Simulation summary

the gas-phase dissociative electron attachment e⁻ + SnCl(NH2) → SnCl⁻ + NH2 by PBE0-D3(BJ)//ωB97X-D3(BJ) (remark: not checked against measurements) => thermochemical threshold energy at 0 K 1.79 eV
gas-phase electron-impact dissociative ionization ReO3(OH) + e⁻ → O⁺ + ReO2(OH) + 2e⁻ by CCSD(T)//ωB97X-D3(BJ) (remark: not checked against measurements; some of this molecule's thresholds have a large triples correction) => thermochemical threshold energy at 0 K 19.34 eV
formation of the InH2(CO)⁺/H⁻ ion pair in electron collisions with free InH3(CO) molecules by PBE0-D3(BJ)//ωB97X-D3(BJ) (remark: not checked against measurements) => thermochemical threshold energy at 0 K 8.71 eV
gas-phase dissociative ionization e⁻ + Co(allyl)(CO)3 → Co(CO)3⁺ + allyl + 2 e⁻ by B2GP-PLYP-D3(BJ)//ωB97X-D3(BJ) (remark: not checked against measurements; the double hybrid and the other functionals disagree) => thermochemical threshold energy at 0 K 11.19 eV
gas-phase dissociative electron attachment e⁻ + ZrCpBr3 → ZrCpBr2⁻ + Br by B2GP-PLYP-D3(BJ)//ωB97X-D3(BJ) (remark: not checked against measurements; a ground state's spin is unsure) => thermochemical threshold energy at 0 K 3.16 eV
gas-phase ion-pair formation e⁻ + AlMe2(OH) → AlMe(OH)⁺ + CH3⁻ + e⁻ by r²SCAN-D4//ωB97X-D3(BJ) (remark: not checked against measurements) => thermochemical threshold energy at 0 K 10.10 eV
the gas-phase dissociative ionization e⁻ + SnCl(OEt) → Sn(OEt) + Cl⁺ + 2 e⁻ by B2GP-PLYP-D3(BJ)//ωB97X-D3(BJ) (remark: not checked against measurements) => thermochemical threshold energy at 0 K 17.05 eV
the gas-phase dissociative ionization e⁻ + CCl2BrI → CClBrI⁺ + Cl + 2 e⁻ by r²SCAN-D4//ωB97X-D3(BJ) => thermochemical threshold energy at 0 K 10.40 eV
electron-impact ion-pair formation from gas-phase BH(PH3) producing BH⁻ and PH3⁺ by PBE0-D3(BJ)//ωB97X-D3(BJ) (remark: not checked against measurements) => thermochemical threshold energy at 0 K 10.72 eV
gas-phase DEA channel Hf(NCO)4 + e⁻ → Hf(NCO)3 + NCO⁻ by PBE0-D3(BJ)//ωB97X-D3(BJ) (remark: not checked against measurements) => thermochemical threshold energy at 0 K 2.08 eV
the gas-phase dissociative ionization e⁻ + LiH → Li⁺ + H + 2 e⁻ by CCSD(T)//ωB97X-D3(BJ) (remark: not checked against measurements) => thermochemical threshold energy at 0 K 7.77 eV
gas-phase dissociative electron attachment e⁻ + MoCp2Cl2 → MoCp2Cl + Cl⁻ by B2GP-PLYP-D3(BJ)//ωB97X-D3(BJ) (remark: not checked against measurements) => thermochemical threshold energy at 0 K -0.44 eV